{"compound": "CdNaGeAs2", "space_group": "P-1", "method": "DFT (r2SCAN)", "Eb (hydrogenic donor) [meV]": 27.0, "donor Bohr radius [Å]": 14.3, "static dielectric constant for point-charge screening": 17.6}
{"compound": "ThMnSi2", "space_group": "Cmcm", "method": "DFT (r2SCAN)", "average volume per atom [Å³/atom]": 18}
{"compound": "2H-gallium(II) sulfide", "method": "r²SCAN+rVV10", "D_calc [g/cm^3]": 3.91, "ΔE vs. competing phases [meV per atom]": -92, "atomisation energy per atom [eV atom⁻¹]": 3.83, "expt.": "density 3.86 g/cm³ (hexagonal (lamellar))"}
{"compound": "InTe", "space_group": "P63/mmc", "method": "DFT (r2SCAN)", "G [GPa]": 10, "elastic modulus (E) [GPa]": 24}